Calculated properties

MgCdTe2 in P-4m2 was studied in HSE, where its energy of formation equals -0.82 eV/atom.